DFT results

| compound | space group | theory | remark | ΔEf [eV atom⁻¹] | experimental value |
|---|---|---|---|---|---|
| Hf2V3Rh | R-3m | DFT (LDA) | doubtful: it includes the strain energy of another functional's geometry | -0.33 | - |
| wurtzite BeO | P63mc | DFT-PBEsol | - | -2.83 | formation enthalpy -609.6 kJ/mol (wurtzite, 298 K) |
| SnHgZn3S3Te2 | Cm | optPBE-vdW | - | -0.45 | - |
| AuAlS2 | P3m1 | DFT-PBEsol | - | -0.60 | - |
| CaHfO3 | Cmcm | mBEEF | - | -3.61 | CaHfO3 (Pnma): formation enthalpy -433 kcal/mol (298 K) |
| ordered K0.5Rb0.5TlO | Cm | r²SCAN+D3(BJ)-ATM | - | -1.11 | - |
| Zr3AlC2N2 | P3m1 | DFT-HSE06 | doubtful: it includes the strain energy of another functional's geometry | -0.97 | - |
| AgLiCdSiS4 | I-4 | DFT-PBEsol | - | -0.74 | - |
| NaLa2TaS6 | R3 | MACE-MPA-0+D3(BJ) (machine-learned potential) | - | -1.68 | - |
| ordered AuGaS0.5Se1.5 | C2 | AM05 | - | -0.30 | - |
| La2NiSi | R3m | SCAN+rVV10 | - | -0.53 | - |
| ZrHf2S2Se4 | P3m1 | PET-OMat-S+D3(BJ) (machine-learned potential) | - | -1.46 | - |
| W3Cr | Cmmm | r²SCAN+rVV10 | - | 0.14 | - |
| Fr2NaTl3Cl6 | Amm2 | DFT-PBEsol | - | -1.37 | - |
| BaSrScTaO6 | Cm | MACE-MPA-0+D3(BJ) (machine-learned potential) | - | -3.43 | - |
| SrPbSe2 | P4/mmm | DFT-PBEsol | - | -1.32 | - |
| Zr2ZnAl | Cmmm | DFT-r2SCAN | - | -0.39 | - |
| SnCdHg3S5 | R3m | DFT (LDA) | - | -0.31 | - |
| LaRh2Zn2B | P4/mmm | mBEEF | - | -0.61 | - |
| SnPt3S4Se2Te2 | Cm | rVV10 | - | -0.37 | - |
| HfTaNb2C2 | P3m1 | DFT-HSE06 | doubtful: it includes the strain energy of another functional's geometry | -0.68 | - |
| Y3InSc4Te4 | I4mm | DFT (LDA) | doubtful: it includes the strain energy of another functional's geometry | -0.80 | - |
| MgZn5TeSSe4 | Cm | DFT-r2SCAN | - | -0.88 | - |
| ordered RbNa0.5Li0.5Te | P-4m2 | WC | - | -1.01 | - |